Calculations on zinc-blende cadmium selenide (+1.5% uniaxial deformation along [111]) with DFT-r2SCAN yield a direction-averaged hole mass mh (harmonic mean) of 0.234 mₑ, an energy difference ΔE with respect to the unstrained lattice of 1.064 meV atom⁻¹ and an axial stress under uniaxial loading (tensile positive) of 0.903 GPa. In experiments on unstrained CdSe (P63mc), the hole mass is 0.6 m_e (density-of-states).
With HISS, we obtain for tetragonal ZnMgCaSi2 (#119) a computed bandgap energy of 0.0 eV.
With mBEEF, we obtain for trigonal SrNa2O2 (#164) (remark: doubtful: the cell isn't fully relaxed) an E_form of -2.0 eV/atom.
Calculations on B20 RuGe (P213) (-0.75% uniaxial strain along [001]) with DFT-PBEsol yield an E_onset (α = 10 μm⁻¹) of 0.312 eV, a reflectance at 589 nm of 53.19 %, an optical constant n at 589 nm of 4.336, an extinction coefficient κ (λ = 589 nm) of 2.929, an optical constant n at 193 nm of 2.409 and an extinction coefficient κ (λ = 193 nm) of 2.889.
With DFT-PBEsol, we obtain for trigonal HgZn5Se3Te3 (#156) (P = 0.5 GPa) a V/N of 26 Å3/atom.
With DFT-r2SCAN, we obtain for hexagonal SrHSeBr (#186) a computed direct gap Eg,dir of 3.836 eV.
With DFT-PBEsol, we obtain for WPt5 (P4/mmm) (at 10 GPa) a D(E) averaged from about 0.2 eV below to about 0.2 eV above EF of 1.141 states/eV per atom.
With MACE-MPA-0 (machine-learned potential), we obtain for AuAs3O8 (C2/m) a lowest zone-center optical phonon frequency (negative if imaginary) of -65.21 cm-1.